DFT results

According to DFT (r2SCAN), In2 Pd8 S1 (Immm, no. 71) has a R(450 nm) of 53 %, a R(550 nm) of 54 %, a R(633 nm) of 59 % and a R(650 nm) of 59 %.
According to DFT (r2SCAN), Fe1 Ge1 Ta1 (P4/nmm, no. 129) has an atomic volume of 14.7 Å³ per atom.